Calculated properties

compound & case & functional & remark & vertical level above valence band of β-Ga2O3 (charge +1 to 0) [eV] & Franck-Condon relaxation energy in charge state 0 after the vertical transition from +1 [eV] & mass-weighted distortion ΔQ (+1/0) [amu^½ Å] \\
\hline
near-interfacial V_O center in the SiO$_2$ (amorphous)/β-Ga$_2$O$_3$(010) stack & a-SiO$_2$ side, 0.4 Å from interface 1, local coordination 2 Ga + 1 Si & HSE06 & one site in one model; a metastable level; not converged with the cell's size; this method missed its lab check; includes rebonding & 4.62 & 2.18 & 16.4 \\